- Na3Br2Cl (Immm, orthorhombic): r2SCAN+rVV10 distance to the next valence band 0.06 eV